Computed values

CoF₄Na₂ (space group Pbam)
functional: r2SCAN+U
⟨V_Bader⟩(Na): 8.0 Å3
⟨V_Bader⟩(Co): 9.4 Å3
⟨V_Bader⟩(F): 14.6 Å3

AlLuNi (space group P6̄2m)
functional: r2SCAN
⟨V_Bader⟩(Lu): 14.8 Å3
⟨V_Bader⟩(Ni): 23.0 Å3
⟨V_Bader⟩(Al): 13.2 Å3

Br₃Eu₂I (space group P6₃mc)
functional: r2SCAN+rVV10
⟨V_Bader⟩(Eu): 21.6 Å3
⟨V_Bader⟩(I): 51.9 Å3
⟨V_Bader⟩(Br): 41.7 Å3

Sr2CuAu4Si3 (space group P-4m2)
functional: r2SCAN
⟨V_Bader⟩(Sr): 17.8 Å3
⟨V_Bader⟩(Cu): 14.3 Å3
⟨V_Bader⟩(Au): 24.8 Å3
⟨V_Bader⟩(Si): 16.4 Å3

Co₂In₃Sc₃ (space group P6̄2m)
functional: r2SCAN
⟨V_Bader⟩(Sc): 11.7 Å3
⟨V_Bader⟩(Co): 20.4 Å3
⟨V_Bader⟩(In): 25.9 Å3

Cs4LaCe3Se8 (space group R-3m)
functional: r2SCAN+rVV10
⟨V_Bader⟩(Cs): 38.9 Å3
⟨V_Bader⟩(La): 22.5 Å3
⟨V_Bader⟩(Ce): 21.8 Å3
⟨V_Bader⟩(Se): 39.9 Å3

Ga₉Mg₂Y (space group P4/mmm)
functional: r2SCAN
⟨V_Bader⟩(Y): 15.2 Å3
⟨V_Bader⟩(Mg): 6.1 Å3
⟨V_Bader⟩(Ga): 21.2 Å3

AgPSe₄ (space group C2/c)
functional: r2SCAN+rVV10
⟨V_Bader⟩(Ag): 22.6 Å3
⟨V_Bader⟩(P): 15.2 Å3
⟨V_Bader⟩(Se): 30.8 Å3

CsFeLuO₃ (space group Cmcm)
functional: r2SCAN+U
⟨V_Bader⟩(Cs): 33.9 Å3
⟨V_Bader⟩(Lu): 12.3 Å3
⟨V_Bader⟩(Fe): 10.9 Å3
⟨V_Bader⟩(O): 16.5 Å3

Hf5Fe4Ag (space group P4/mmm)
functional: r2SCAN
⟨V_Bader⟩(Hf): 14.5 Å3
⟨V_Bader⟩(Fe): 17.3 Å3
⟨V_Bader⟩(Ag): 22.4 Å3

Ac₂PtZn₃ (space group Pmm2)
functional: r2SCAN
⟨V_Bader⟩(Ac): 26.7 Å3
⟨V_Bader⟩(Pt): 29.0 Å3
⟨V_Bader⟩(Zn): 22.0 Å3

La₂NiPdZn₄ (space group Amm2)
functional: r2SCAN
⟨V_Bader⟩(La): 22.4 Å3
⟨V_Bader⟩(Ni): 16.4 Å3
⟨V_Bader⟩(Pd): 21.0 Å3
⟨V_Bader⟩(Zn): 18.0 Å3

AsCaNi₂P (space group I4mm)
functional: r2SCAN
⟨V_Bader⟩(Ca): 12.5 Å3
⟨V_Bader⟩(Ni): 12.6 Å3
⟨V_Bader⟩(As): 20.1 Å3
⟨V_Bader⟩(P): 18.1 Å3

B₄Fe₅Y₂ (space group Fmmm)
functional: r2SCAN
⟨V_Bader⟩(Y): 14.0 Å3
⟨V_Bader⟩(Fe): 12.1 Å3
⟨V_Bader⟩(B): 10.6 Å3

B₂NaO₆Rb₃ (space group P3̄m1)
functional: r2SCAN
⟨V_Bader⟩(Rb): 26.4 Å3
⟨V_Bader⟩(Na): 9.0 Å3
⟨V_Bader⟩(B): 1.6 Å3
⟨V_Bader⟩(O): 19.1 Å3

Ta₅TiW₂ (space group I4/mmm)
functional: r2SCAN
⟨V_Bader⟩(Ti): 11.1 Å3
⟨V_Bader⟩(Ta): 17.7 Å3
⟨V_Bader⟩(W): 19.4 Å3

Rb2PaOs3O12 (space group C2)
functional: r2SCAN
⟨V_Bader⟩(Rb): 29.5 Å3
⟨V_Bader⟩(Pa): 15.7 Å3
⟨V_Bader⟩(Os): 10.2 Å3
⟨V_Bader⟩(O): 14.6 Å3

CoHfTa (space group Fmmm)
functional: r2SCAN
⟨V_Bader⟩(Hf): 15.1 Å3
⟨V_Bader⟩(Ta): 18.0 Å3
⟨V_Bader⟩(Co): 15.8 Å3

CoSc₃ (space group P2₁2₁2₁)
functional: r2SCAN
⟨V_Bader⟩(Sc): 16.0 Å3
⟨V_Bader⟩(Co): 32.5 Å3

SrIrB (space group Cmce)
functional: r2SCAN
⟨V_Bader⟩(Sr): 19.2 Å3
⟨V_Bader⟩(Ir): 28.1 Å3
⟨V_Bader⟩(B): 11.9 Å3

AlB2-type DyGa₂
functional: r2SCAN
⟨V_Bader⟩(Dy): 18.1 Å3
⟨V_Bader⟩(Ga): 21.8 Å3

As₂K₃LiO₇ (space group C222₁)
functional: r2SCAN
⟨V_Bader⟩(K): 19.6 Å3
⟨V_Bader⟩(Li): 3.2 Å3
⟨V_Bader⟩(As): 8.0 Å3
⟨V_Bader⟩(O): 18.0 Å3

CoS₄Ti₂ (space group C2/m)
functional: r2SCAN
⟨V_Bader⟩(Co): 10.3 Å3
⟨V_Bader⟩(Ti): 9.0 Å3
⟨V_Bader⟩(S): 21.5 Å3

AcH(CN₂) (space group Cmcm)
functional: r2SCAN
⟨V_Bader⟩(Ac): 22.6 Å3
⟨V_Bader⟩(C): 6.2 Å3
⟨V_Bader⟩(N): 15.7 Å3
⟨V_Bader⟩(H): 12.4 Å3